First-principles data

[DFT (PBEsol)] ScZrC2 [R-3m], on the lattice of ScTiC2: nearest-neighbor distance averaged over all atoms = 2.227 Å, mean Zr-site bond distance (CN = 6) = 2.229 Å
[DFT (PBE)] lanthanum tantalum oxide (LaTaO4) [I-4m2, tetragonal]: ΔHf = -3.2 eV per atom
[PET-OMAD-S (machine-learned potential)] La4Y2O9 [C2/m], +0.8% biaxial strain in the (001) plane (remark: doubtful: it relaxed to a cell whose proportions differ from the given one's by over 8%): E_strain = 1.157 meV atom⁻¹, half-trace of the in-plane stress tensor (compression negative) = 1.486 GPa
[DFT (PBE)] titanium vanadium silicide (Ti3VSi8) [Amm2, orthorhombic], -2.4% biaxial strain in the (001) plane: electronic density of states near the Fermi level (within about 0.4 eV) = 0.369 states/eV per atom
[GW (G0W0@PBE)] low cristobalite (O2Si): calculated energy band gap = 8.7 eV; vs experiment: O2Si (phase not stated): band gap 9.0 eV (indirect)
[DFT (PBEsol)] H2O3PRbTe [Cm, monoclinic], on the lattice of KH2PO3Te (remark: without LO-TO splitting): highest phonon wavenumber at q = 0 (without LO–TO splitting) = 2319 cm⁻¹
[PET-OMat-S (machine-learned potential)] thallium indium phosphide (TlIn2P3) [I-4m2, tetragonal]: atomic volume = 27 Å3/atom
[DFT-LDA] S3SeSnV [P21/m, monoclinic]: electronic density of states near the Fermi level (within about 0.4 eV) = 0.594 states/eV per atom, spin polarisation of the electronic states near the Fermi level = 38.41 %, largest local magnetic moment (spin contribution) = 0.924 μB
[RPBE] Y4AsO4Cl [P2/m], +0.5% uniaxial strain along [010]: calculated lowest direct band-gap energy E_dir = 1.451 eV
[vdW-DF-cx] zinc carbide (ZnC12) [P6/mmm, hexagonal], on the lattice of LiC12: electronic density of states near the Fermi level (within about 0.4 eV) = 0.155 states/eV per atom
[r2SCAN meta-GGA] Ni-Fe compound NiFe [P-6m2, hexagonal]: ΔHf = 0.0 eV per atom
[DFT (PBEsol)] tantalum niobium oxide (TaNbO5) [P21/m, monoclinic], -1.2% uniaxial strain along [010]: E_strain = 1.620 meV atom⁻¹, uniaxial stress (tension positive) = -2.903 GPa